| Compound | Method | Result |
|---|---|---|
| Tl knock-out event in GaP at −1% lattice strain | VASP (LDA) | e-beam energy at the onset of atomic displacement 783 keV; E$_{FP}$ 6.43 eV; return barrier 0.165 eV; pair relaxation volume ΔV$_{rel}$ -4.01 Å3 |
| Ge knock-out event in GaN at +1.5% lattice strain | VASP (LDA) | e-beam energy at the onset of atomic displacement 535 keV; E$_{FP}$ 11.4 eV; return barrier 0.923 eV; pair relaxation volume ΔV$_{rel}$ 19.0 Å3 |
| Cd knocked out of GaP at −2.2% strain | PBEsol Born-Oppenheimer dynamics with relativistic knock-on kinematics | e-beam energy at the onset of atomic displacement 310 keV |
| Hg knock-out event in GaP at −2.5% lattice strain | PBEsol Born-Oppenheimer dynamics with relativistic knock-on kinematics | e-beam energy at the onset of atomic displacement 436 keV |
| Tl primary knock-on atom in InP | PBEsol Born-Oppenheimer dynamics with relativistic knock-on kinematics | e-beam energy at the onset of atomic displacement 495 keV |
| Hg knock-out event in GaAs at −2.5% lattice strain | PBEsol Born-Oppenheimer dynamics with relativistic knock-on kinematics | e-beam energy at the onset of atomic displacement 402 keV |
| Zn knocked out of GaN at +1% strain | PBEsol Born-Oppenheimer dynamics with relativistic knock-on kinematics | e-beam energy at the onset of atomic displacement 296 keV |